{"compound": "Cu4Ag (001) surface", "space_group": "C2/m, #12", "system": "12.4 Å slab", "method": "MS1", "work function [eV]": 4.21}
{"compound": "Sn3Ni2", "system": "slab model of the (0001) surface, film thickness ~11 Å", "method": "r2SCAN", "work function [eV]": 4.03}
{"compound": "Y2PdGa2", "space_group": "C2/m", "system": "(010) surface, 6.4 Å film", "method": "HSE06", "work function [eV]": 3.76}
{"compound": "Sc3GeS2 (001) surface", "space_group": "Immm, #71", "system": "16.7 Å slab", "method": "r2SCAN", "work function [eV]": 2.62}
{"compound": "PdPtSi2 (010) surface", "space_group": "P2_1/m, #11", "system": "3.6 Å slab", "method": "r2SCAN+rVV10", "work function [eV]": 5.09}
{"compound": "Ti3Ta2Ru4Co", "space_group": "P4mm", "system": "(110) surface, 4.3 Å film", "method": "HISS", "work function [eV]": 4.40}
{"compound": "GaPd2Y (100) surface", "space_group": "Pnma, #62", "system": "10.9 Å slab", "method": "MVS", "work function [eV]": 4.29}
{"compound": "PdSrSb", "system": "slab model of the (11-20) surface, film thickness ~9 Å, plane indexed on the ordered lattice, Bi replacing the outermost Sb atoms", "method": "PBEsol", "work function [eV]": 3.87}
{"compound": "LaPd2Au", "space_group": "Pmma", "system": "(001) surface, 6.8 Å film", "method": "HSE06", "work function [eV]": 3.66}
{"compound": "AlZn2PdY4 (10-10) surface", "space_group": "R-3m, #166", "system": "7.2 Å slab", "method": "PBEsol", "work function [eV]": 3.29}
{"compound": "MgZr", "space_group": "P4/nmm", "system": "(001) surface, 9.5 Å film", "method": "r2SCAN+SOC", "work function [eV]": 3.38}
{"compound": "potassium hexabromoiridate(IV)", "space_group": "C2/m, #12", "system": "(001) surface, 11.9 Å slab", "method": "LDA", "work function [eV]": 5.74}
{"compound": "AgMoZr6 (100) surface", "space_group": "C2/m, #12", "system": "11.6 Å slab", "method": "r2SCAN+SOC", "work function [eV]": 3.87}
{"compound": "NiPd6Co2 (100) surface", "space_group": "Fmmm, #69", "system": "7.6 Å slab", "method": "LDA", "work function [eV]": 5.18}
{"compound": "Pt4Ni5", "system": "(100) film, about 8 Å thick ({110} on the underlying cubic axes), with Fe for the outermost Ni", "method": "optPBE-vdW", "work function [eV]": 4.74}
{"compound": "RuIr4", "space_group": "R-3m", "system": "(10-11) surface, 7.0 Å film", "method": "LDA", "work function [eV]": 5.30}
{"compound": "PdVNb6 (100) surface", "space_group": "I4/mmm, #139", "system": "6.9 Å slab", "method": "PBEsol", "work function [eV]": 4.49}
{"compound": "Al2NiTi (11-20) surface", "space_group": "P3m1, #156", "system": "7.0 Å slab", "method": "PBEsol", "work function [eV]": 3.74}
{"compound": "Ga4Zn2Ag5 (100) surface", "space_group": "C2/m, #12", "system": "9.2 Å slab", "method": "BEEF-vdW", "work function [eV]": 4.61}
{"compound": "In4Ag2PdBa (10-10) surface", "space_group": "R-3m, #166", "system": "5.4 Å slab", "method": "BLYP", "work function [eV]": 2.94}
{"compound": "MgZnBi", "system": "Pb substituting for Bi in a sheet, 1 in 8", "method": "LDA", "remark": "doubtful", "work function [eV]": 3.98}
{"compound": "Ag4Sc (110) surface", "space_group": "I4/m, #87", "system": "4.6 Å slab", "method": "r2SCAN", "work function [eV]": 4.06}
{"compound": "Zn2IrTi (110) surface", "space_group": "F-43m, #216", "system": "8.6 Å slab", "method": "r2SCAN+SOC", "remark": "doubtful: the cells may differ in a second way, such as a distortion that only some of them made, so their differences needn't come from the stated change", "work function [eV]": 4.38}
{"compound": "SnGe4C", "space_group": "I-4m2", "system": "(100) surface, 7.6 Å film, hydrogen-capped", "method": "r2SCAN+SOC", "work function [eV]": 4.04}